Crystal; Space group; System; Theory; Remark; Result
Sn2PbSi5; P-42m; -1.5% [001] uniaxial strain; GGA-PBEsol; -; "electronic DOS in a window of about ±0.2 eV centered on the Fermi energy 0.026 states/eV per atom; strain energy per atom 1.266 meV/atom; uniaxial stress (+ tensile, − compressive) -1.040 GPa"
W2CGe; R3m; -; r²SCAN; -; "electronic DOS in a window of about ±0.2 eV centered on the Fermi energy 0.493 states/eV per atom; mean Fermi velocity ⟨vF⟩ 5.420 10⁵ m/s; free-carrier plasma energy averaged over all directions 5.932 eV; in-plane Drude plasma frequency 6.053 eV; Drude ħω_p (c-axis component) 5.681 eV; ρ0λ averaged over transport directions 9.049 10⁻¹⁶ Ω m²"
CuRh3; P4/mmm; -; LDA; -; "electronic DOS in a window of about ±0.2 eV centered on the Fermi energy 1.053 states/eV per atom; mean Fermi velocity ⟨vF⟩ 3.776 10⁵ m/s"
Hf2CuAl; Pmmm; -; HSE12; -; "electronic DOS in a window of about ±0.2 eV centered on the Fermi energy 0.464 states/eV per atom; mean Fermi velocity ⟨vF⟩ 5.531 10⁵ m/s"
MoFeCoSi; F-43m; -; r2SCAN+rVV10; -; "electronic DOS in a window of about ±0.2 eV centered on the Fermi energy 0.577 states/eV per atom; mean Fermi velocity ⟨vF⟩ 3.300 10⁵ m/s; degree of spin polarisation around EF 83.52 %; maximum site-projected spin moment 1.382 μB"
Ti4N5; I4/m; -; AM05; -; electronic DOS in a window of about ±0.2 eV centered on the Fermi energy 0.231 states/eV per atom
SrBaAgBi; F-43m; same cell size and shape as SrCaAgBi; SCAN; doubtful; electronic DOS in a window of about ±0.2 eV centered on the Fermi energy 0.046 states/eV per atom
YGaSi2; P4/mmm; -; r²SCAN; -; "electronic DOS in a window of about ±0.2 eV centered on the Fermi energy 0.360 states/eV per atom; free-carrier plasma energy averaged over all directions 7.612 eV; in-plane Drude plasma frequency 7.614 eV; Drude ħω_p (c-axis component) 7.610 eV; ρ0λ averaged over transport directions 9.401 10⁻¹⁶ Ω m²; basal-plane ρλ 9.434 10⁻¹⁶ Ω m²"
dinickel silicide; P4/nmm; -; MN15-L; doubtful: the average over energy may be far from the value at the Fermi level itself, and can even change the other way; electronic DOS in a window of about ±0.2 eV centered on the Fermi energy 0.200 states/eV per atom
Hf3Ga; Pm-3n; -; r²SCAN; -; "electronic DOS in a window of about ±0.2 eV centered on the Fermi energy 0.804 states/eV per atom; Voigt–Reuss–Hill shear modulus 69.01 GPa; Young's modulus (Voigt–Reuss–Hill average) 173.2 GPa; second-order elastic constant C11 237.5 GPa; second-order elastic constant C12 58.06 GPa; second-order elastic constant C44 57.85 GPa"
TiIrAl5; P4/mmm; -; mBEEF; -; electronic DOS in a window of about ±0.2 eV centered on the Fermi energy 0.404 states/eV per atom
SrPdAu4; F-43m; -; MS0; -; electronic DOS in a window of about ±0.2 eV centered on the Fermi energy 0.197 states/eV per atom
Ti3Ir2ZnGa2Al; Amm2; -; WC; -; electronic DOS in a window of about ±0.2 eV centered on the Fermi energy 0.748 states/eV per atom
Mg3Cu3In; R-3m; -; HSE; doubtful; electronic DOS in a window of about ±0.2 eV centered on the Fermi energy 0.312 states/eV per atom
NiAu3; P4/mmm; -; GGA-PBEsol; -; "electronic DOS in a window of about ±0.2 eV centered on the Fermi energy 0.560 states/eV per atom; mean Fermi velocity ⟨vF⟩ 5.280 10⁵ m/s"
ScCu4Cd; F-43m; (110)-plane biaxial strain: -1.2%; optPBE-vdW; -; "electronic DOS in a window of about ±0.2 eV centered on the Fermi energy 0.492 states/eV per atom; strain energy per atom 2.781 meV/atom; average in-plane stress (tensile positive) -2.396 GPa"
Au2Zn4GeSi; P-6m2; -; HSE; doubtful; electronic DOS in a window of about ±0.2 eV centered on the Fermi energy 0.405 states/eV per atom
Ir2PdGa; P4/mmm; on the lattice of Ir2NiGa; optB86b-vdW; -; "electronic DOS in a window of about ±0.2 eV centered on the Fermi energy 0.678 states/eV per atom; mean Fermi velocity ⟨vF⟩ 3.986 10⁵ m/s"
In2CoNiSb2; R3m; (10-10)-plane biaxial strain: -0.5%; LDA; -; electronic DOS in a window of about ±0.2 eV centered on the Fermi energy 0.390 states/eV per atom
HfTaW4; Cmmm; -; optB86b-vdW; -; electronic DOS in a window of about ±0.2 eV centered on the Fermi energy 0.613 states/eV per atom
SrMoF6; C2/m; (100)-plane biaxial strain: +1.5%; OFR2; -; "electronic DOS in a window of about ±0.2 eV centered on the Fermi energy 0.714 states/eV per atom; degree of spin polarisation around EF 100 %; maximum site-projected spin moment 1.690 μB"
TaIr; P4/mmm; -; AM05; -; "electronic DOS in a window of about ±0.2 eV centered on the Fermi energy 0.717 states/eV per atom; mean Fermi velocity ⟨vF⟩ 6.501 10⁵ m/s; Voigt–Reuss–Hill shear modulus 123.9 GPa; Young's modulus (Voigt–Reuss–Hill average) 327.3 GPa; second-order elastic constant C11 499.4 GPa; second-order elastic constant C12 167.7 GPa"
Ga3AlN3Sb; Cm; +2.4% biaxial strain in the (001) plane, other dimensions held; GGA-PBEsol; -; "electronic DOS in a window of about ±0.2 eV centered on the Fermi energy 0.048 states/eV per atom; strain energy per atom 14.44 meV/atom; average in-plane stress (tensile positive) 6.343 GPa"
WAlB4; P6/mmm; -; GGA-PBEsol; -; "electronic DOS in a window of about ±0.2 eV centered on the Fermi energy 0.348 states/eV per atom; Voigt–Reuss–Hill shear modulus 137.3 GPa; Young's modulus (Voigt–Reuss–Hill average) 346.6 GPa; second-order elastic constant C11 592.8 GPa; second-order elastic constant C12 170.4 GPa; second-order elastic constant C13 70.14 GPa"
VWSi2C4; P3m1; -; r²SCAN; -; electronic DOS in a window of about ±0.2 eV centered on the Fermi energy 0.302 states/eV per atom
VMoGe4; C2/m; -; BEEF-vdW; -; electronic DOS in a window of about ±0.2 eV centered on the Fermi energy 0.424 states/eV per atom
NbZr2C; Cmcm; -; HSEsol; -; electronic DOS in a window of about ±0.2 eV centered on the Fermi energy 0.646 states/eV per atom
TaNb5; C2/m; -; optB86b-vdW; -; electronic DOS in a window of about ±0.2 eV centered on the Fermi energy 1.481 states/eV per atom
Mg2YZn4; I4/mmm; -; r²SCAN; -; electronic DOS in a window of about ±0.2 eV centered on the Fermi energy 0.340 states/eV per atom
Zr4CN3; Cmmm; -; r²SCAN; -; "electronic DOS in a window of about ±0.2 eV centered on the Fermi energy 0.277 states/eV per atom; Voigt–Reuss–Hill shear modulus 167.0 GPa; Young's modulus (Voigt–Reuss–Hill average) 411.2 GPa; Poisson's ratio νH in the Hill approximation 0.231; longitudinal wave velocity of the polycrystalline aggregate 8.226 km/s; polycrystalline transverse sound velocity 4.866 km/s"
Ag5H3F2; C2/m; -; GGA-PBEsol; -; "electronic DOS in a window of about ±0.2 eV centered on the Fermi energy 0.091 states/eV per atom; Voigt–Reuss–Hill shear modulus 16.20 GPa; Young's modulus (Voigt–Reuss–Hill average) 45.93 GPa; Poisson's ratio νH in the Hill approximation 0.418; longitudinal wave velocity of the polycrystalline aggregate 3.709 km/s; polycrystalline transverse sound velocity 1.395 km/s"
Ni2CuIn; P4/mmm; -; SCAN; -; "electronic DOS in a window of about ±0.2 eV centered on the Fermi energy 0.344 states/eV per atom; ΔE (vs. I4/mmm phase) 12.08 meV/atom"